At the r2SCAN+rVV10 on r2SCAN geometries level, cleavage on the (211) plane of cubic CaO (space group Fm-3m) (cleaved with a step, in-plane cell dimensions 6.78 × 8.30 Å) (remark: not checked against measurements) shows a relaxed work of separation (both faces together, for the lowest structure found in r2SCAN) of 3.82 J/m².

At the PBEsol on rescaled r2SCAN geometries level, cleavage on the (10-11) plane of rhombohedral Bi (space group R-3m) (A7-type, interlayer spacing of 2.01 Å at the cleavage plane) (remark: not checked against measurements; may depend on the slab's thickness) shows a relaxed work of separation (both faces together, in the 1×1 cell) of 0.868 J/m².

According to PBEsol on rescaled r2SCAN geometries, cleavage through a sheet of Cu on Ru sites in the (0001) plane of hexagonal Ru (space group P6_3/mmc) (Γ_Cu = 5.26 nm⁻² (1 per 3 primitive 2D cells), cell charge q = 0, cleaved between atomic planes spaced by 2.13 Å) (remark: not checked against measurements) has a relaxed work of separation (both faces together) of 5.35 J/m².

According to r2SCAN+rVV10 on rescaled PBEsol geometries, cleavage through a sheet of Ir on Co sites in the (0001) plane of hexagonal Co (space group P6_3/mmc) (Γ_Ir = 4.78 nm⁻² (1 per 4 primitive 2D cells), cell charge q = 0, cleaved between atomic planes spaced by 1.98 Å) (remark: not checked against measurements) has a relaxed work of separation (both faces together) of 4.95 J/m².

According to r2SCAN, cleavage on the (101) plane of tetragonal TiAl3 (space group I4/mmm) (D0₂₂ structure, separated between atomic planes 0.87 Å apart, Al outermost on both halves) (remark: not checked against measurements; r2SCAN probably overstates the clean faces' magnetism) has a relaxed work of separation (both faces together, in the 1×1 cell) of 3.99 J/m², a rigid work of separation (both faces together, unrelaxed) of 4.18 J/m², a peak traction (in rigid separation) of 25.2 GPa, an opening at the peak traction of 0.71 Å and a rigid work of separation per broken bond of 0.47 eV.

At the r2SCAN level, cleavage on the (111) plane of GaP (space group F-43m) (with a stepped cut in a cell of 7.71 × 7.71 Å at 60°) (remark: not checked against measurements; may depend on the slab's thickness) shows a relaxed work of separation (both faces together, for the lowest structure found in r2SCAN) of 2.32 J/m².

At the RPBE on rescaled r2SCAN geometries level, cleavage through a sheet of Ti on Ir sites in the (111) plane of cubic Ir (space group Fm-3m) (Γ_Ti = 3.91 nm⁻² (1 per 4 primitive 2D cells), cell charge q = 0, cleaved between atomic planes spaced by 2.22 Å) (remark: not checked against measurements) shows a relaxed work of separation (both faces together) of 4.42 J/m².

At the r2SCAN+rVV10 on r2SCAN geometries level, cleavage on the (110) plane of cubic PbSe (space group Fm-3m) (cleaved with a step, in-plane cell dimensions 6.18 × 8.74 Å) (remark: not checked against measurements) shows a relaxed work of separation (both faces together, for the lowest structure found in r2SCAN) of 0.948 J/m².

At the r2SCAN level, cleavage on the (10-10) plane of hexagonal Pd2Si (space group P-62m) (Fe2P-type structure, cleaved across a 1.49 Å interplanar gap, Pd+Si-terminated on one face and Pd-terminated on the other) (remark: not checked against measurements; may depend on the slab's thickness; the slab may have begun to change phase, so it may depend on the thickness) shows a relaxed work of separation (both faces together, in the 1×1 cell) of 3.09 J/m².

According to PBEsol on rescaled r2SCAN geometries, cleavage on the (110) plane of cubic Pb (space group Fm-3m) (fracture between adjacent planes of atoms initially 1.77 Å apart) (remark: not checked against measurements) has a relaxed work of separation (both faces together, in the 1×1 cell) of 0.877 J/m², a rigid work of separation (both faces together, unrelaxed) of 1.044 J/m² and a peak traction (in rigid separation, estimated at r2SCAN's peak opening) of 5.26 GPa.

According to PBEsol on rescaled r2SCAN geometries, cleavage on the (100) plane of ScN (space group Fm-3m) (cut between atomic planes 2.25 Å apart, with Sc and N outermost on both sides) (remark: not checked against measurements) has a relaxed work of separation (both faces together, in the 1×1 cell) of 2.66 J/m², a rigid work of separation (both faces together, unrelaxed) of 2.72 J/m² and a peak traction (in rigid separation, estimated at r2SCAN's peak opening) of 22.1 GPa.

According to RPBE on rescaled r2SCAN geometries, cleavage on the (010) plane of orthorhombic ZrSi2 (space group Cmcm) (C49 structure, axes c < a < b, with a stepped cut in a cell of 3.67 × 7.37 Å) (remark: not checked against measurements) has a relaxed work of separation (both faces together, for the lowest structure found in r2SCAN) of 2.73 J/m².

According to PBEsol on rescaled r2SCAN geometries, cleavage on the (101) plane of orthorhombic TiSi (space group Pnma) (FeB type structure in the b < c < a setting, separation across a 0.38 Å gap, Ti/Ti terminations) (remark: not checked against measurements) has a relaxed work of separation (both faces together, in the 1×1 cell) of 4.92 J/m², a rigid work of separation (both faces together, unrelaxed) of 5.60 J/m² and a peak traction (in rigid separation, estimated at r2SCAN's peak opening) of 32.8 GPa.

At the r2SCAN level, cleavage through a sheet of Li on Cu sites in the (100) plane of Cu (space group Fm-3m) (3.92 Li per nm² or 1 per 4 primitive cells of the plane, neutral cell, cut between atomic planes 1.79 Å apart) (remark: not checked against measurements) shows a relaxed work of separation (both faces together) of 3.08 J/m².

At the r2SCAN level, cleavage on the (001) plane of Ag3Sn (space group Pmmn) (D0a structure, axes b < c < a, cut between atomic planes 1.75 Å apart, with Ag and Sn outermost on both sides) (remark: not checked against measurements) shows a relaxed work of separation (both faces together, in the 1×1 cell) of 1.389 J/m², a rigid work of separation (both faces together, unrelaxed) of 1.432 J/m², a peak traction (in rigid separation) of 8.86 GPa, an opening at the peak traction of 0.6 Å and a rigid work of separation per broken bond of 0.22 eV.

At the RPBE on rescaled r2SCAN geometries level, cleavage on the (110) plane of CuBe (space group Pm-3m) (cut between atomic planes 1.89 Å apart, with Cu and Be outermost on both sides) (remark: not checked against measurements) shows a relaxed work of separation (both faces together, in the 1×1 cell) of 3.17 J/m², a rigid work of separation (both faces together, unrelaxed) of 3.18 J/m² and a peak traction (in rigid separation, estimated at r2SCAN's peak opening) of 23.9 GPa.